According to DFT (PBEsol), I substituting for Se in Ba2Zn2O2SeTe (P3m1) (1 in 4) (remark: doubtful: the moment doesn't fit the electron count, so bands are partly filled on this k-mesh) has a M_tot per cell of 0.556 μ_B and a largest local magnetic moment (spin contribution) of 0.033 μ_B. According to DFT (PBEsol), N at the O position in layered LiCrO2 (R-3m, No. 166) (sublattice concentration 1/14) (remark: not the ground state) has a M_tot per cell of 20 μ_B and a largest local magnetic moment (spin contribution) of 2.273 μ_B. At the DFT (PBEsol) level, a neutral Rb vacancy (next to 1 Au and 5 I) in Rb3AuI2 (I4/mmm) (30-atom cell) shows a M_tot per cell of 0.994 μ_B and a largest local magnetic moment (spin contribution) of 0.215 μ_B. According to r2SCAN+D3(BJ), B at the C position (site 1 of 2) in triclinic K3ReC4N4O2 (P-1, No. 2) (sublattice concentration 1/8) has a M_tot per cell of 1 μ_B and a largest local magnetic moment (spin contribution) of 0.290 μ_B. According to LDA+U, N at the O position in cubic CaCu3Sn4O12 (Im-3, No. 204) (sublattice concentration 1/24) has a M_tot per cell of 5 μ_B and a largest local magnetic moment (spin contribution) of 0.635 μ_B. At the DFT (PBEsol) level, Zr substituting for Bi in a sheet of MgBi2Te4 (1 in 8) (remark: doubtful) shows a M_tot per cell of 0.333 μ_B and a largest local magnetic moment (spin contribution) of 0.144 μ_B. At the r2SCAN meta-GGA level, a neutral Al monovacancy (site 2 of 2) in monoclinic Ga6Al2NP7 (Cm, No. 8) (48-atom supercell) (remark: doubtful) shows a M_tot per cell of 1 μ_B. According to DFT (PBEsol), Pb at the In position in tetragonal InPO4 (I41/amd, No. 141) (sublattice concentration 1/8) has a M_tot per cell of 0.939 μ_B and a largest local magnetic moment (spin contribution) of 0.252 μ_B. At the vdW-DF2 level, Si at the Al position (site 1 of 3) in trigonal InAl3B2P6 (P3m1, No. 156) (sublattice concentration 1/9) (remark: doubtful) shows a M_tot per cell of 0.241 μ_B and a largest local magnetic moment (spin contribution) of 0.019 μ_B. According to DFT (PBEsol), O substituting for Cl (6-fold site) in Tl5Cl3Br2 (C2/m) (16.7% O) has a M_tot per cell of 1 μ_B and a largest local magnetic moment (spin contribution) of 0.355 μ_B. At the r2SCAN meta-GGA level, Hf at the vanadium position in orthorhombic MgCuVO4 (Cmcm, No. 63) (sublattice concentration 1/4) shows a M_tot per cell of 1 μ_B and a largest local magnetic moment (spin contribution) of 0.263 μ_B. At the DFT (PBEsol) level, Ge at the Ga position (site 1 of 2) in rhombohedral Sc3GaO6 (R-3, No. 148) (sublattice concentration 1/4) (remark: doubtful) shows a M_tot per cell of 0.173 μ_B and a largest local magnetic moment (spin contribution) of 0.014 μ_B.